The Fe_i defect in zinc blende ZnS was studied in DD-RSH-CAM, where its distance from the Fe atom to its nearest neighbour, S (charge +3) equals 2.27 Å, its distance from the Fe atom to its nearest neighbour, S (charge +2) equals 2.34 Å and its distance from the Fe atom to its nearest neighbour, S (charge +1) equals 2.38 Å.